Computed values

formula, symmetry, system, functional, remark, D(E) averaged from about 0.4 eV below to about 0.4 eV above EF [states/eV per atom]
trigonal Hf3CN2, "P-3m1, no. 164", "B-for-C substitution (B_C), 1 of 4 replaced", LDA, -, 0.255
LiBSTe, Pmm2, -, PBEsol, "doubtful: the k-mesh, or the interpolation on it, may be too coarse", 0.194